aqueous conversion of [TeF2(OH)3]⁻ (square pyramidal, singlet) to [TeOF2(OH)(H2O)]⁻ (square pyramidal, singlet), mass-balanced with liquid-phase water; ωB97M-V/SMD//B3LYP-D4 with 12 explicit outer waters and a learned potential's vibrations (remark: not checked against measurements; unsure by about 10 kJ/mol); standard Gibbs free energy change at 25 °C: 7.0 kJ mol⁻¹
aqueous conversion of [Pd(C2H4NO2)2] (square planar, singlet, ligand bound by 2 amine N and 2 carboxyl O) to [Pd(C2H4NO2)2(H2O)] (square planar, singlet, ligand bound by 2 amine N and 1 carboxyl O), balanced by liquid water; ligand, in any protonation state: glycinate; PBE0-D3(BJ)/SMD//B3LYP-D4 with no outer waters (remark: not checked against measurements); standard Gibbs free energy change at 25 °C: 33.3 kJ mol⁻¹
aqueous conversion of [Hf(C3H2O4)(OH)(H2O)5]⁺ (square antiprismatic, singlet, ligand bound by 2 carboxyl O) to [Hf(C3H2O4)(OH)(H2O)3]⁺ (octahedral, singlet, ligand bound by 2 carboxyl O), balanced by liquid water; ligand, in any protonation state: malonate; PBE0-D3(BJ)/SMD//B3LYP-D4 with no outer waters (remark: not checked against measurements); standard Gibbs free energy change at 25 °C: -23.5 kJ mol⁻¹
aqueous conversion of [In(H3SiO4)2(H2O)5]⁺ (pentagonal bipyramidal, singlet, ligand bound by 2 O, protonated at O ×6) to [In(H3SiO4)2(H2O)4]⁺ (octahedral, singlet, ligand bound by 2 O, protonated at O ×6), balanced by liquid water; ligand, in any protonation state: silicate; ωB97M-V/SMD//B3LYP-D4 with 12 explicit outer waters and a learned potential's vibrations (remark: not checked against measurements; unsure by about 10 kJ/mol); standard Gibbs free energy change at 25 °C: 9.0 kJ mol⁻¹
aqueous conversion of [Ag(C2H3O2)(OH)]⁻ (linear, singlet, ligand bound by 1 carboxyl O) to [Ag(C2H3O2)(OH)(H2O)]⁻ (T-shaped, singlet, ligand bound by 1 carboxyl O), balanced by liquid water; ligand, in any protonation state: acetate; ωB97M-V/SMD//B3LYP-D4 with no outer waters (remark: not checked against measurements); standard Gibbs free energy change at 25 °C: 24.6 kJ mol⁻¹
aqueous conversion of [Mn(SO4)(H2O)5]⁺ (octahedral, quintet, ligand bound by 1 sulfuryl O) to [Mn(HSO4)(OH)(H2O)4]⁺ (octahedral, quintet, ligand bound by 1 sulfuryl O, protonated at sulfuryl O), balanced by liquid water; ligand, in any protonation state: sulfate; ωB97M-V/SMD//B3LYP-D4 with 12 explicit outer waters and a learned potential's vibrations (remark: not checked against measurements; unsure by about 10 kJ/mol); standard Gibbs free energy change at 25 °C: 44.0 kJ mol⁻¹
aqueous conversion of [Cu(NO3)(OH)(H2O)4] (octahedral, doublet, ligand bound by 1 O) to [Cu(NO3)(OH)(H2O)2] (square planar, doublet, ligand bound by 1 O), balanced by liquid water; ligand, in any protonation state: nitrate; LC-ωPBE-D3(BJ)/SMD//B3LYP-D4 with no outer waters (remark: not checked against measurements); standard Gibbs free energy change at 25 °C: -16.3 kJ mol⁻¹
aqueous conversion of [RuO2(H2PO4)(OH)(H2O)] (trigonal bipyramidal, singlet, ligand bound by 1 phosphoryl O, protonated at phosphoryl O ×2) to [RuO(HPO4)(OH)2] (square pyramidal, singlet, ligand bound by 2 phosphoryl O, protonated at phosphoryl O), balanced by liquid water; ligand, in any protonation state: phosphate; r2SCAN-D4/SMD//B3LYP-D4 with no outer waters (remark: not checked against measurements; a closed shell was kept, though an open one is lower); standard Gibbs free energy change at 25 °C: 4.3 kJ mol⁻¹
aqueous conversion of [As(C2H4NO2)(OH)3]⁻ (seesaw, singlet, ligand bound by 1 amine N) to [AsO(C2H4NO2)(OH)]⁻ (trigonal pyramidal, singlet, ligand bound by 1 amine N), balanced by liquid water; ligand, in any protonation state: glycinate; LC-ωPBE-D3(BJ)/SMD//B3LYP-D4 with no outer waters (remark: not checked against measurements); standard Gibbs free energy change at 25 °C: 7.3 kJ mol⁻¹
aqueous conversion of [Sb(C2H4NO2)2(OH)(H2O)] (distorted pentagonal pyramidal, singlet, ligand bound by 2 amine N and 2 carboxyl O) to [Sb(C2H4NO2)2(OH)] (square pyramidal, singlet, ligand bound by 2 amine N and 2 carboxyl O), balanced by liquid water; ligand, in any protonation state: glycinate; LC-ωPBE-D3(BJ)/SMD//B3LYP-D4 with no outer waters (remark: not checked against measurements); standard Gibbs free energy change at 25 °C: -10.0 kJ mol⁻¹
the aqueous conversion of [Ag(C2H3O2)2(H2O)]⁻ (T-shaped, singlet, ligand bound by 2 carboxyl O) to [Ag(C2H3O2)2]⁻ (linear, singlet, ligand bound by 2 carboxyl O), balanced by liquid water; ligand, in any protonation state: acetate; ωB97M-V/SMD//B3LYP-D4 with 12 explicit outer waters and a learned potential's vibrations (remark: not checked against measurements; unsure by about 10 kJ/mol); standard Gibbs free energy change at 25 °C: 6.0 kJ mol⁻¹
aqueous conversion of [Te(HO2)2(OH)2(H2O)] (distorted square pyramidal, singlet, ligand bound by 2 O, protonated at O ×2) to [Te(HO2)2(OH)2] (seesaw, singlet, ligand bound by 2 O, protonated at O ×2), balanced by liquid water; ligand, in any protonation state: peroxide; PBE0-D3(BJ)/SMD//B3LYP-D4 with no outer waters (remark: not checked against measurements); standard Gibbs free energy change at 25 °C: -5.5 kJ mol⁻¹
the aqueous conversion of [BiBr(H2O)7]²⁺ (dodecahedral, singlet) to [BiBr(H2O)5]²⁺ (pentagonal pyramidal, singlet), balanced by liquid water; PBE0-D3(BJ)/SMD//B3LYP-D4 with no outer waters (remark: not checked against measurements); standard Gibbs free energy change at 25 °C: 8.5 kJ mol⁻¹
the aqueous conversion of [Ce(C8H4O4)(H2O)8]⁺ (tricapped trigonal prismatic, doublet, ligand bound by 1 carboxyl O) to [Ce(C8H4O4)(H2O)7]⁺ (square antiprismatic, doublet, ligand bound by 1 carboxyl O), balanced by liquid water; ligand, in any protonation state: phthalate; LC-ωPBE-D3(BJ)/SMD//B3LYP-D4 with no outer waters (remark: not checked against measurements); standard Gibbs free energy change at 25 °C: -11.2 kJ mol⁻¹
aqueous conversion of [TiCl(OH)(H2O)4]⁺ (octahedral, doublet) to [TiCl(OH)(H2O)3]⁺ (trigonal bipyramidal, doublet), mass-balanced with liquid-phase water; ωB97M-V/SMD//B3LYP-D4 with no outer waters (remark: not checked against measurements); standard Gibbs free energy change at 25 °C: 21.3 kJ mol⁻¹
aqueous conversion of [Co(NO3)2(H2O)4]⁺ (octahedral, singlet, ligand bound by 2 O) to [Co(NO3)2(H2O)3]⁺ (octahedral, singlet, ligand bound by 3 O), balanced by liquid water; ligand, in any protonation state: nitrate; ωB97M-V/SMD//B3LYP-D4 with no outer waters (remark: not checked against measurements); standard Gibbs free energy change at 25 °C: 11.8 kJ mol⁻¹